compound; symmetry; system; functional; remark; result
Li₃Y₃AgCuZn; P6̄; -; mBEEF; -; density of states within about 0.2 eV of the Fermi energy 0.890 states/eV per atom
PdCu₄Ag₂In₂; C2/m; -; DFT (r2SCAN); -; density of states within about 0.2 eV of the Fermi energy 0.319 states/eV per atom
Cd₂ScPd₃; P4/mmm; -; hybrid DFT (HSE06); -; density of states within about 0.2 eV of the Fermi energy 0.283 states/eV per atom
Y3CoZn2; P4/mmm; at 1 GPa; WC; doubtful: the average over energy may be far from the value at the Fermi level itself, and can even change the other way; density of states within about 0.2 eV of the Fermi energy 0.763 states/eV per atom
Ta₂CoB₂; Immm; at the lattice parameters of Mo₂CoB₂; DFT (r2SCAN); -; density of states within about 0.2 eV of the Fermi energy 0.485 states/eV per atom
UAsSe; I4/mmm; -; DFT-PBEsol; -; "density of states within about 0.2 eV of the Fermi energy 1.923 states/eV per atom; spin polarization around the Fermi energy 79.91 %; isotropic shear modulus μ (Hill approximation) 53.66 GPa; polycrystalline Young's modulus (Hill) 135.8 GPa; single-crystal elastic constant C11 165.3 GPa; single-crystal elastic constant C12 94.24 GPa"
Pd₃In; Pm3̄m; (110) in-plane biaxial strain of +1.2%; rSCAN; -; "density of states within about 0.2 eV of the Fermi energy 0.756 states/eV per atom; average v_F 3.685 10⁵ m/s; strain energy per atom 3.153 meV/atom; avg. in-plane stress (+ = tension) 2.684 GPa"
CaCuOTe; P4/nmm; -; r²SCAN+D3(BJ); doubtful; density of states within about 0.2 eV of the Fermi energy 0.760 states/eV per atom
Hf2CBi; P63/mmc; -; TPSS; -; density of states within about 0.2 eV of the Fermi energy 0.427 states/eV per atom
Mo₄CoRh; F4̄3m; -; DFT (LDA); -; "density of states within about 0.2 eV of the Fermi energy 0.954 states/eV per atom; spin polarization around the Fermi energy -2.28 %; maximum site-projected spin moment 0.963 Bohr magnetons"
BaZnSi; P6₃/mmc; +2.4% biaxial (101̄0) strain at constant perpendicular cell length; AM05; -; density of states within about 0.2 eV of the Fermi energy 0.304 states/eV per atom
AgTlO₂; R3̄m; +3.6% biaxial (112̄0) strain at constant perpendicular cell length; SCAN+rVV10; -; "density of states within about 0.2 eV of the Fermi energy 0.249 states/eV per atom; average v_F 2.139 10⁵ m/s"
CaCuO₂; P4/mmm; +1.8% [001]/[100] shear strain; BLYP; -; "density of states within about 0.2 eV of the Fermi energy 0.191 states/eV per atom; average v_F 6.382 10⁵ m/s; strain energy per atom 0.418 meV/atom; stress in shear 0.588 GPa"
MgIrRhAl; F4̄3m; (001) in-plane biaxial strain of +3%; SOGGA; -; "density of states within about 0.2 eV of the Fermi energy 0.294 states/eV per atom; average v_F 8.439 10⁵ m/s; strain energy per atom 25.55 meV/atom; avg. in-plane stress (+ = tension) 9.708 GPa"
La2Pt4InPb3; P-4m2; on the lattice of La2Pt4InSn3; DFT (r2SCAN); doubtful; density of states within about 0.2 eV of the Fermi energy 0.483 states/eV per atom
Ba4Ga3Ge; Pmm2; -; DFT (LDA); -; density of states within about 0.2 eV of the Fermi energy 1.057 states/eV per atom
A-type cerous oxide; -; (112̄0) in-plane biaxial strain of -4.5%; MS-PBEl; -; "density of states within about 0.2 eV of the Fermi energy 1.278 states/eV per atom; spin polarization around the Fermi energy 99.97 %; maximum site-projected spin moment 0.872 Bohr magnetons"
InGa2NSb2; Cm; -; MS-PBEl; -; density of states within about 0.2 eV of the Fermi energy 0.149 states/eV per atom
CaCoGe; P4/nmm; at 3 GPa; DFT (r2SCAN); -; density of states within about 0.2 eV of the Fermi energy 0.605 states/eV per atom
Mn₂IrIn; F4̄3m; at the lattice parameters of Mn₂CoIn; MS-PBEl; -; "density of states within about 0.2 eV of the Fermi energy 0.562 states/eV per atom; average v_F 4.328 10⁵ m/s; spin polarization around the Fermi energy -11.00 %; maximum site-projected spin moment 3.544 Bohr magnetons"
Pb₂RuTaO₆; P4/mmm; -; optB88-vdW; -; "density of states within about 0.2 eV of the Fermi energy 0.288 states/eV per atom; spin polarization around the Fermi energy -51.58 %; maximum site-projected spin moment 0.747 Bohr magnetons"
Nb3Fe2Cu; P4/mmm; on the lattice of Hf3Fe2Cu; DFT-PBEsol; -; "density of states within about 0.2 eV of the Fermi energy 1.129 states/eV per atom; spin polarization around the Fermi energy 31.27 %; maximum site-projected spin moment 1.329 Bohr magnetons"
TiNi3; Pmmn; at 10 GPa; LAK; doubtful: the average over energy may be far from the value at the Fermi level itself, and can even change the other way; density of states within about 0.2 eV of the Fermi energy 0.424 states/eV per atom
Zr6PdSe2; P-62m; at 10 GPa; DFT (LDA); -; density of states within about 0.2 eV of the Fermi energy 0.570 states/eV per atom